Simulation summary

compound  symmetry  theory  density of states within about 0.2 eV of the Fermi energy [states/eV per atom]  average vF [10⁵ m/s]
Sc2ZnGa  Fm-3m  SOGGA  0.657  3.082
rhombohedral TiInSeS  R3m, rhombohedral  vdW-DF  0.584  3.772